crystal; space group; system; theory; remark; surface energy σ [J/m^2]
PtNiSn₂; Pnnm; (010) slab, slab thickness = 7.1 Å; GGA-PBE; -; 0.9
Ti₂CrN₃; Immm; (001) slab, slab thickness = 8.8 Å; PET-OMat-S (machine-learned potential); -; 2.3
RuPtGeSi; P2₁; (100) slab, slab thickness = 9.6 Å; LAK; doubtful: it includes the strain energy of another functional's geometry; 0.6
Co₂NiSi₆; P3̄m1; (112̄0) slab, slab thickness = 5.7 Å; LDA; doubtful: it includes the strain energy of another functional's geometry; 2.1